formula	symmetry	case	functional	remark	result	expt.
NbReS2Se2	No. 187	at 6 GPa	PBE+D3(BJ)	-	volume 17 Å³ per atom	-
Fe4Ti4Si7	I4/mmm	-	PBE	-	formation energy -0.7 eV per atom	-
Ti2CdPb intermetallic	No. 47	-	r²SCAN+rVV10	-	lowest optical phonon at the zone centre (negative if imaginary) 72.02 cm⁻¹	-
LiBiMoO6 (lithium bismuth molybdenum oxide)	No. 74	-	PET-MAD-S 1.6+D3(BJ) (machine-learned potential)	-	bulk modulus 94 GPa	-
In5GaP6	P3m1	+1.5% uniaxial strain along [0001]	GFN1-xTB (tight binding)	-	energy relative to the unstrained cell 1.636 meV/atom; uniaxial stress, positive in tension 1.405 GPa	-
HfTe2	P-3m1	-	PBE+D3(BJ)	-	volume 29 Å³ per atom	-
La2GeBr2	No. 166	-	r²SCAN+rVV10	-	hole mass (harmonic mean over directions) 0.881 m_e	-
InGa2NAs2	No. 156	-	PBE	without LO-TO splitting	highest zone-center phonon frequency 543 cm⁻¹	-
GeO2	No. 87	-	MACE-MPA-0 (machine-learned potential)	doubtful: it includes the strain energy of another functional's geometry	energy relative to the rutile structure 30.61 meV/atom	-
CaMgAsCl	Pmm2	-	SevenNet-0 (machine-learned potential)	without LO-TO splitting	highest zone-center phonon frequency 298 cm⁻¹	-
AlBN2	No. 115	+2% biaxial strain in the (100) plane, other dimensions held	HSE06@PBE	-	calculated smallest direct gap 4.352 eV	-
Tl3F2Br	No. 187	-	GLLB-SC	-	mean electron effective mass 0.50 electron masses	-
MgMnNi2Cu2	Cmc21	-	PBE	-	largest spin moment on one atom 3.790 μB	-
Mg5ZnO6	C2/m	+2% biaxial strain in the (001) plane, other dimensions held	PBE	-	hole mass (harmonic mean over directions) 1.691 m_e; energy relative to the unstrained cell 8.511 meV/atom; mean in-plane stress, positive in tension 7.103 GPa	-
FeGa3	P42/mnm	+1.5% biaxial strain in the (001) plane	PBE	-	mean electron effective mass 1.15 electron masses	-
CuInF4 (copper indium fluoride)	No. 166	-	PBE	-	net magnetic moment 0.0 μB per atom	-
In2TeSe	R3m	-	PBE+D3(BJ)	-	formation energy -0.4 eV per atom	-
Li4Ag2ZnGe (lithium silver zinc germanide)	No. 160	-	r²SCAN	-	density of states within about 0.2 eV of the Fermi level 0.240 states/eV per atom	-
Fe3Pt3Pd2Ni4	Pmm2	+3.38% shear strain between [010] and [100]	PBE	-	mean distance to the nearest neighbour 2.565 Å; shortest distance from Fe to its first shell of neighbours 2.482 Å; longest distance from Fe to its first shell of neighbours 2.775 Å	-
TiReTe4	P-6m2	-	PBEsol	-	density of states within about 0.2 eV of the Fermi level 0.722 states/eV per atom	-
CSi3O8	Cmmm	-	GW (G0W0 from PBE)	-	calculated smallest direct gap 4.147 eV	-
GeHf2N4	Pm	-	HSE06@PBE	-	calculated band gap 2.5 eV	-
cubic BaTiO3	-	+0.8% biaxial strain in the (001) plane	PBE	-	calculated band gap 1.7 eV	unstrained BaTiO3 (Pm-3m): band gap = 3.41 eV (thermal gap from high-temperature equilibrium conductivity (above 600 C), conductivity minimum vs PO2)
fcc Mo	-	-	PBE	-	density of states within about 0.2 eV of the Fermi level 1.276 states/eV per atom; mean Fermi velocity 5.357 10⁵ m/s	-